DFT results

HSE06-D3(BJ)//r2SCAN+rVV10 gives the reaction HfCl4 → HfCl3* + Cl* at a full inhibitor layer of dichlorodimethylsilane (bound by SiMe2Cl2 + H* → SiC2H6Cl* + HCl; 3.3 per nm²) on amorphous HfO2 with 6.7 OH per nm² (1.19 nm² cell) (remark: not checked against measurements; one patch of a glass that a learned potential made) a reaction energy with the products still adsorbed, referenced to the separated reactants of 0.32 eV.

r2SCAN+rVV10 gives the reaction Ru(CO)3(dmbd·H)* + H2 → Ru(CO)2(dmbd·H)(H2)* + CO on TiN(111), with a full layer of O in the places of the next N, and H on one O in three, carrying the product of O-H* + Ru(dmbd)(CO)3 → O-Ru(CO)3(dmbd·H)* (0.93 nm² cell) a d_TS(Ru–H) of the bond formed in the reaction of 2.00 Å, a d_TS(Ru–C) of the bond cleaved in the reaction of 2.90 Å, a lower bound on the imaginary frequency of the transition state of 97 cm⁻¹ and a zero-point vibrational energy (ZPVE) correction to the transition-state energy vs separated reactants of 0.14 eV.